Simulation summary

According to DFT (PBEsol), Ba2S3 (I4_1md) (under uniaxial strain of +4.5% in the [001] direction) has an average lateral strain of -1.721 %.

At the DFT (PBEsol) level, a nanosheet of Te2Zr (biaxial in-plane strain ε = +1.5%) shows a frequency of the lowest Γ-point optical mode (negative values denote imaginary frequencies) of 96.53 cm-1.